First-principles data

compound  system  method  remark  result
vacuum-separated HfO2 (101) slab containing 5 cation planes and constructed from the tetragonal structure (space group P42/nmc)  indexed on a 3.6 × 3.6 × 5.2 Å cell, with 1 HCl taken up on each face per 45 Å² cell  LDA on r2SCAN+rVV10 geometries  not checked against measurements  surface energy (mean of both faces, relative to the crystal and free HCl at 0 K) 0.66 J/m²; energy relative to the bulk monoclinic (P21/c) phase and free HCl at 0 K 299.3 meV per cation; energy of the crystal that it was cut from relative to the bulk monoclinic (P21/c) phase 114.6 meV per cation; energy change from the bare film (per HCl taken up, negative if favorable) -2.275 eV
a free-standing (100) film of 6 cation layers cut from cubic (Fm-3m) ZrO2  bare, held to its symmetry  r2SCAN+rVV10  not checked against measurements; keeps its phase only while its symmetry is held  surface energy (mean of both faces) 2.68 J/m²; energy relative to the bulk monoclinic (P21/c) phase 856.8 meV per cation; energy above the lowest structure found for this film 354 meV per cation; magnitude of the difference between its faces' vacuum levels 0.00 eV
unsupported (010) nanosheet comprising 6 cationic layers of orthorhombic Pca21-Hf0.5Zr0.5O2  polar axis c, Hf and Zr in alternate planes, with 2 HCl taken up on each face per 27 Å² cell  LDA on r2SCAN+rVV10 geometries  not checked against measurements  surface energy (mean of both faces, relative to the crystal and free HCl at 0 K) -0.56 J/m²; energy relative to the bulk monoclinic (P21/c) phase and free HCl at 0 K -112.1 meV per cation; energy of the crystal that it was cut from relative to the bulk monoclinic (P21/c) phase 43.3 meV per cation; energy change from the bare film (per HCl taken up, negative if favorable) -2.144 eV